First-principles data

- H:Si(100)-2×1 with both atoms of every dimer singly terminated, reaction Si-H* + Zr(NEtMe)4 → Si-NEtMe* + ZrH(NEtMe)3 (ligand's swap with surface hydrogen), 1.18 nm² cell: rev-vdW-DF2//r²SCAN+rVV10 (remark: not checked against measurements; the saddle covers only part of the step) overall kinetic barrier (largest E_later − E_earlier over all pairs of states, counting desorption) 1.26 eV
- inward phosphorus diffusion at MoSi₂(112) (tetragonal phase, Si-terminated), 1.2 P atoms/nm², from its most stable site on the surface to that up to 2.15 Å deep: rev-vdW-DF2 (remark: not checked against measurements; the saddle leads to a state with a displaced host atom) energy barrier for the entire pathway, neglecting zero-point vibrational energy 4.35 eV, zero-point energy correction to the barrier -0.01 eV